detailed balance with unit sticking on optB88-vdW//rev-vdW-DF2 gives SiH<sub>3</sub>N(CH<sub>3</sub>)<sub>2</sub> on Mo(321) (remark: the same calculation in rev-vdW-DF2 missed its lab check on binding energies; some starts fell apart, so it may be short-lived) a log10 of the rate constant for desorption in s⁻¹ at 200 °C of -10.9, a log10 of the rate constant for desorption in s⁻¹ at 300 °C of -5.7 and a log10 of the rate constant for desorption in s⁻¹ at 400 °C of -2.1.